DFT results

4H-SiC [P63mc, No. 186], Si-site Al complexed with Si-site vanadium, in its lowest form at each charge
functional: DD-r2SCAN
remark: not checked against measurements
lowest principal elastic dipole moment at charge 0 (positive sign: defect expands the lattice): 4.6 eV
P2 (q = 0), elastic dipole tensor eigenvalue with P1 ≤ P2 ≤ P3 (positive for expansion): 9.2 eV
highest principal component of the elastic dipole tensor, P_max (charge state 0, positive for expansion of the host): 9.9 eV

alpha-quartz SiO2, C–S complex (C_O–S_O), in its lowest form at each charge
functional: HSE06
remark: the supercell may bias an open shell's anisotropy; not checked against measurements
lowest principal value of the defect elastic dipole, q = +1, Fermi energy at the valence-band maximum (expansion positive): -6.5 eV
intermediate principal value of the force dipole tensor (elastic dipole, positive for dilation of the crystal) in the +1 charge state, EF at the valence band top: 1.4 eV
largest eigenvalue of the defect force-dipole tensor at charge +1, with the Fermi level at the valence band edge (positive when the defect expands the lattice): 5.3 eV

diamond cubic Si, Au on a lattice site complexed with the vanadium interstitial, in its lowest form at each charge
functional: HSE06
remark: the spin is unsure
lowest principal value of the defect elastic dipole, q = +1, Fermi energy at the valence-band maximum (expansion positive): 3.7 eV
intermediate principal value of the force dipole tensor (elastic dipole, positive for dilation of the crystal) in the +1 charge state, EF at the valence band top: 3.7 eV
largest eigenvalue of the defect force-dipole tensor at charge +1, with the Fermi level at the valence band edge (positive when the defect expands the lattice): 12.1 eV

m-HfO2, S–Ta complex (S_O–Ta_Hf), in its lowest form at each charge
functional: DD-r2SCAN
remark: the supercell may bias an open shell's anisotropy; not checked against measurements
lowest principal elastic dipole moment at charge 0 (positive sign: defect expands the lattice): -4.3 eV
P2 (q = 0), elastic dipole tensor eigenvalue with P1 ≤ P2 ≤ P3 (positive for expansion): 4.9 eV
highest principal component of the elastic dipole tensor, P_max (charge state 0, positive for expansion of the host): 19.6 eV

bixbyite In2O3 [Ia-3, No. 206], Zr–O complex (Zr_In–O_i), in its lowest form at each charge
functional: r2SCAN
remark: not checked against measurements
lowest principal value of the defect elastic dipole, q = +1, Fermi energy at the valence-band maximum (expansion positive): 5.6 eV
intermediate principal value of the force dipole tensor (elastic dipole, positive for dilation of the crystal) in the +1 charge state, EF at the valence band top: 6.6 eV
largest eigenvalue of the defect force-dipole tensor at charge +1, with the Fermi level at the valence band edge (positive when the defect expands the lattice): 10.9 eV

zircon (ZrSiO4), Mn interstitial, in the lowest form on its migration path
functional: HSE06
remark: the supercell may bias an open shell's anisotropy; not checked against measurements
lowest principal value of the defect elastic dipole, q = +3, Fermi energy at the valence-band maximum (expansion positive): 12.2 eV
intermediate principal value of the force dipole tensor (elastic dipole, positive for dilation of the crystal) in the +3 charge state, EF at the valence band top: 14.3 eV
largest eigenvalue of the defect force-dipole tensor at charge +3, with the Fermi level at the valence band edge (positive when the defect expands the lattice): 21.0 eV

wurtzite GaN [P63mc, No. 186], Cd–S complex (Cd_Ga–S_N), in its lowest form at each charge
functional: HSEsol
remark: not checked against measurements
lowest principal value of the defect elastic dipole, q = +1, Fermi energy at the valence-band maximum (expansion positive): 23.0 eV
intermediate principal value of the force dipole tensor (elastic dipole, positive for dilation of the crystal) in the +1 charge state, EF at the valence band top: 25.0 eV
largest eigenvalue of the defect force-dipole tensor at charge +1, with the Fermi level at the valence band edge (positive when the defect expands the lattice): 28.2 eV

cubic Sc2O3 [Ia-3], In on Sc's site next to a vacancy of Sc, in the lowest form on its migration path
functional: r2SCAN
remark: a rival form or path lies close; not checked against measurements
lowest principal value of the defect elastic dipole, q = -3, Fermi energy at the valence-band maximum (expansion positive): 11.1 eV
intermediate principal value of the force dipole tensor (elastic dipole, positive for dilation of the crystal) in the -3 charge state, EF at the valence band top: 13.1 eV
largest eigenvalue of the defect force-dipole tensor at charge -3, with the Fermi level at the valence band edge (positive when the defect expands the lattice): 20.0 eV